First-principles data

BaSn(BO3)2 (R-3) | GLLB-SC | theoretical difference between the direct and fundamental band gaps (GLLB-SC): 0.23 eV
H3CO-Si(O)(O)-NH-Si-OH dimer structure | VASP (PBE, initial state) | O 1s binding energy shift: 0.54 eV | shift in 2p binding energy of the Si atom on the right: 0.58 eV
CaYCuCl6 (P312) | r²SCAN+rVV10 | heat of formation: -2.20 eV/atom
Eu2O2I (P-3m1), face: (0 0 1) | r²SCAN | average surface energy of the equilibrium crystal shape: 0.46 J/m2 | flatness of the equilibrium crystal habit: 1.12 | elongation of the Wulff polyhedron: 1 | Wulff crystal sphericity: 0.86 | ΔE_f (5 nm particle): -2.797 eV/atom | {0001} Wulff area fraction: 25 %
TiCuSn (P6_3mc), (0001) surface | r²SCAN | surface energy σ: 1.37 J/m2
orthorhombic LuAlO3 | r²SCAN | magnetic moment per atom: 0.00 Bohr magnetons per atom
half-Heusler ZrPtSn, point defect H_i | r²SCAN+rVV10, against HSE06's band edges | donor ionization energy ΔE_D from the conduction band edge: 0.38 eV | acceptor transition level relative to the valence band maximum: 0.94 eV | deepest defect level measured from the nearest band edge: 0.38 eV
Ca2CdF6 (Immm) | r²SCAN | r2SCAN-calculated ε_inf: 2.33
Ir4In3GaB2 (C2) | r²SCAN | atomic volume: 15.4 Å3/atom
LiLuS2 (R-3m) | r²SCAN | heat of formation: -2.09 eV/atom
ZnS2O6F2 (I-4) | r²SCAN | mass per unit volume: 2.44 g cm⁻³ | signed distance to the hull of all other phases (positive above): 58 meV per atom | crystal binding energy relative to isolated atoms: 3.97 eV/atom
CsH (Pm-3m) | r²SCAN+rVV10 | hydrogenic acceptor binding energy: 74.16 meV | orbit radius of an acceptor-bound hole in the hydrogenic model: 8.4 Å | total (electronic + ionic) dielectric constant ε_0 for screening of a point charge: 11.4